DFT results

With r2SCAN+rVV10, we obtain for Pb(111)/NaTaO$_3$(001) a spacing of 2.61 Å.